Simulation summary

With PET-OMat-S (machine-learned potential), we obtain for AgAuIn2S4 (No. 82) an enthalpy of formation of -0.37 eV/atom.